LAK on r²SCAN geometries gives a Ga atom (bonded to 4 O; 3.27 Å from the defect) at an O vacancy holding one H (charge +1; as H on metal; the missing O was bonded to 2 Ga and 1 Zn; nearest metals Ga at 1.8 Å, Ga at 2.0 Å, Zn at 2.7 Å, Zn at 2.9 Å and Zn at 3.2 Å) in a-InGaZnO4 (cooling rate 3 K/ps) (remark: such values missed their lab check; a learned potential made the glass) a quadrupole coupling C_Q of ⁷¹Ga of 14.7 MHz.